Calculated properties

- Ta2Nb2CrC5 (R-3m), Ti substituting for Ta, 1 in 8: PBEsol substitution energy -0.70 eV
- MgPt7 (Fm-3m), Pd substituting for Pt (next to 12 Pt), 1 in 28: r²SCAN+SOC (remark: doubtful: it includes the strain energy of another functional's geometry) substitution energy 0.03 eV
- Zr (Fm-3m), Ti substituting for Zr, 1 in 27: HSE06 substitution energy 0.29 eV
- Ti₂Ag (No. 139), titanium-site cadmium, 1 of 18 replaced: PBEsol substitution energy 0.44 eV